## orthorhombic TaIrZn (#63)
r²SCAN results
R(450 nm): 46 %
R(550 nm): 47 %
R(633 nm): 49 %
R(650 nm): 49 %

## ScMnRhPt (F-43m)
r²SCAN results
L* value: 74
a* value: 3
CIELAB b*: 9
CIELAB chroma C*: 10

## Ba3Au4Si4 (C2/m)
r²SCAN results
enthalpy of formation: -0.58 eV atom⁻¹

## monoclinic Ca2Ir2In3Al (#8)
r²SCAN results
unscreened Drude ħω_p: 4.32 eV
unscreened plasma energy (minimum over polarisation directions): 2.80 eV
lowest-energy plasmon: 13.21 eV
LSPR quality factor −ε′/ε″ (λ = 633 nm): 0.14
solar energy absorption of an opaque layer: 42 %
luminous transmittance of a 10 nm thick film: 33 %

## MnCoGa2 (P4/mmm)
r²SCAN results
optical dielectric constant (real part, 633 nm): 5.8
imaginary part of the dielectric constant at a wavelength of 633 nm: 24

## monoclinic Ca3Hf2ZrP6 (#12)
r²SCAN results
N(EF) with SOC: 0.11 per eV per atom
cohesive energy with SOC: 5.15 eV atom⁻¹

## La3Ga2Si2 (C2/m)
r²SCAN results
mean atomic volume: 24.8 Å³ per atom

## monoclinic Ca3As2F (#15)
r2SCAN shifted to the HSE06 gap results
static index of refraction (electronic only): 2.59
ion-clamped dielectric constant: 6.69
real refractive index (589 nm): 2.93
optical anisotropy Δn in the long-wavelength limit: 0.268
birefringence Δn at 589 nm: 0.566
direct absorption onset at α = 1 μm⁻¹: 1.63 eV

## tetragonal ScCr2B2 (#139)
r²SCAN results
plasma frequency: 4.40 eV
vF,rms: 6.19 ×10⁵ m/s
electrical resistivity times electron MFP: 15.9 ×10⁻¹⁶ Ω m²
minimum unscreened plasma frequency: 3.41 eV
maximum plasma energy ħω_p: 4.82 eV
figure of merit ρλ along the optimal transport axis: 13.4 ×10⁻¹⁶ Ω m²

## rhombohedral YMg2Al9 (#166)
r²SCAN results
n(Y 4d) per atom summed over filled states: 2.3
centre of gravity of the occupied Y 4d states with respect to the Fermi energy: -2.12 eV
n(Al 3p) per atom summed over filled states: 2.3
centre of gravity of the occupied Al 3p states with respect to the Fermi energy: -3.89 eV

## monoclinic K2In2GeO6 (#12)
r²SCAN results
⟨V_Bader⟩(K): 18.7 Å^3
⟨V_Bader⟩(In): 12.1 Å^3
⟨V_Bader⟩(Ge): 6.5 Å^3
⟨V_Bader⟩(O): 14.7 Å^3

## tetragonal SrCoAuP (#129)
r²SCAN results
magnitude of the Co spin magnetic moment with spin-orbit coupling: 0.67 μB